Computed values

Formula; Symmetry; Functional; Remark; Result
LaAu2GaAl; P4/nmm; DFT (r2SCAN); -; "electric field gradient V_zz at La 5.21 ×10²¹ V/m²; asymmetry parameter of the electric field gradient at La 0.00; La NQCC (absolute value) 25.9 MHz; max. NQR freq. (La) 5.56 MHz; electric field gradient V_zz at Ga 0.50 ×10²¹ V/m²; asymmetry parameter of the electric field gradient at Ga 0.00"
Na3MoCl6; P-31c; r2SCAN+U+rVV10; -; electron effective mass 4.40 m_e
ordered Ta0.5Nb0.5Pd2; Pmmm; DFT (r2SCAN); -; "volume-normalised absorption cross-section of a small spherical particle in water over 400–700 nm 11 μm²/μm³; volume-normalised absorption cross-section of a small spherical particle in water over 700–1350 nm 4.9 μm²/μm³"
RbAuF6; R-3; DFT (r2SCAN); -; calculated smallest same-k valence-to-conduction gap with SOC 2.84 eV
Sc5CoPt4; P4/mmm; DFT (r2SCAN); -; maximum spin moment within an atomic sphere 1.52 μ_B
K5NbO5; C2/c; DFT (r2SCAN); -; "nearest-neighbour bond length d(Nb–O) 1.92 Å; nearest-neighbour bond length d(K–O) 2.55 Å"
BiMn6O8(PO4); F-43m; r2SCAN+U; -; Fermi-level density of states 0.24 per eV per atom
YOsH5; Cmcm; DFT (r2SCAN); -; V/N 8.7 Å³/atom
PaPd6Cu; P4/mmm; DFT (r2SCAN); -; "optical dielectric constant (real part, 633 nm) 5.7; imaginary part of the dielectric function at 633 nm 23"
Cs3Sc2ZrTe6; C2/m; r2SCAN+rVV10; -; "μ_Sc 0.04 μ_B; μ_Zr 0.17 μ_B"
CsRbAuAs; P2_1/m; r2SCAN+rVV10; -; "avg. Bader vol. (Cs) 37.1 Å³; avg. Bader vol. (Rb) 29.0 Å³; avg. Bader vol. (Au) 31.7 Å³; avg. Bader vol. (As) 37.0 Å³"
MoRuZn; I4mm; DFT (r2SCAN); -; "Drude plasma frequency 4.13 eV; Fermi velocity v_F (rms) 4.46 ×10⁵ m/s; product of electrical resistivity ρ and carrier mean free path λ 13.1 ×10⁻¹⁶ Ω m²; lowest Drude plasma frequency 3.35 eV; largest principal plasma frequency 4.47 eV; ρλ product along the best axis 11.1 ×10⁻¹⁶ Ω m²"
Hf2Pt2Au; P4/mbm; DFT (r2SCAN); -; V/N 18.5 Å³/atom
K3Sc2UTe6; C2/m; r2SCAN+rVV10; -; calculated band gap 0.33 eV
Tl2Cu2Hf3Se8; C2/m; r2SCAN+rVV10; -; "thallium 6s occupation number per atom 1.9; VBM-referenced center of mass of the occupied Tl 6s partial DOS -4.93 eV; thallium 6p occupation number per atom 1.0; copper 3d occupation number per atom 9.7; VBM-referenced center of mass of the occupied Cu 3d partial DOS -2.51 eV; hafnium 5d occupation number per atom 2.7"
Nd3BiO4Cl4; Pmm2; r2SCAN shifted to the HSE06 gap; 4f levels left out; "photon energy at which the direct absorption coefficient reaches 1 μm⁻¹ 5.03 eV; calculated offset of the absorption onset above the band gap 0.10 eV; photon energy at which the direct absorption coefficient reaches 10 μm⁻¹ 5.72 eV; absorption coefficient at 589 nm from direct transitions 0.00 per μm; ideal solar cell efficiency for a 0.5 μm thick absorber with direct absorption only 0.0 %"